Calculated properties

compound; system; functional; remark; transition-state Ru–C bond length for the bond being broken [Å]; ν_imag of the transition state (magnitude, slab frozen) [cm^-1]; net Bader charge of the adsorbate at the transition state [e]; ZPE difference between transition state and initial state [eV]
reaction Ru(chd)(CO)3* → Ru(chd)(CO)2* + CO* on Al-terminated RuAl(100) precovered with 22.3 Ru per nm²; 1.61 nm² cell, chd: 1,3-cyclohexadiene; rev-vdW-DF2; "the barrier may be too high, as the path starts above the reactants' lowest state; the search may have missed a lower arrangement of the layer"; 2.77; 41; -1.22; 0.01